Fr6H2BrCl3 (Cm, No. 8), +3% biaxial strain parallel to (100) by DFT (r2SCAN) → longest distance from Cl to its first shell of neighbours 3.611 Å, strain normal to the (100) plane -3.570 %
BrCl (Cmcm) by HSE06+D3 → longest distance from Cl to its first shell of neighbours 2.372 Å
Cl (P21/c, No. 14), at 3 gigapascals by r2SCAN+D3(BJ) → longest distance from Cl to its first shell of neighbours 2.018 Å, change in volume -16.85 %
Cl3F (Cmc21, No. 36), at 4 gigapascals by HSE06+D3 → longest distance from Cl to its first shell of neighbours 1.968 Å, change in volume -28.96 %